{"formula": "N2(a) → 2 N(a) over Rh(111) predosed with N to 6.0 atoms/nm²", "case": "lateral cell area: 1.01 nm²", "xc": "harmonic transition-state theory on r2SCAN+rVV10//rev-vdW-DF2", "remark": "the same calculation in rev-vdW-DF2 missed its lab check on clean surfaces' barriers; the layer has a lower arrangement that the search missed; the slab's lower magnetic state isn't used", "log10 of the forward rate coefficient in s⁻¹ at 200 °C": -21.1, "log10 of the forward rate coefficient in s⁻¹ at 300 °C": -15.4, "log10 of the forward rate coefficient in s⁻¹ at 400 °C": -11.4, "log10 of the probability of reaction per impinging gas molecule at 300 °C, provided the layer does not block it": -24.9}
{"formula": "H transfer from adsorbed HCOOH to adsorbed acac, giving Hacac* + HCOO*, on Ru(0001)", "case": "Hacac: acetylacetone (enol), acac: acetylacetonate", "xc": "harmonic transition-state theory on r2SCAN+rVV10//rev-vdW-DF2", "remark": "the same calculation in rev-vdW-DF2 missed its lab check on barriers", "log10(kf/s⁻¹) at 200 °C, per site at unit coverages": 13.0, "log10(kf/s⁻¹) at 300 °C, per site at unit coverages": 13.1, "log10(kf/s⁻¹) at 400 °C, per site at unit coverages": 13.1, "log10 of the reverse rate constant in s⁻¹ at 300 °C, per site at unit coverages": 8.9}
{"formula": "cyclo[CCHCHCHCH]_ads → cyclo[CCCHCHCH]_ads + H_ads at the molybdenum (111) surface", "xc": "harmonic transition-state theory on RPBE//rev-vdW-DF2", "log10 of the forward rate coefficient in s⁻¹ at 200 °C": 8.0, "log10 of the forward rate coefficient in s⁻¹ at 300 °C": 8.9, "log10 of the forward rate coefficient in s⁻¹ at 400 °C": 9.5, "log10 of the reverse rate constant in s⁻¹ at 300 °C, per site at unit coverages": 2.9}